First-principles data

r²SCAN run on YAg [P63/mmc] (remark: without LO-TO splitting) finished: top zone-centre optical mode = 139 cm^-1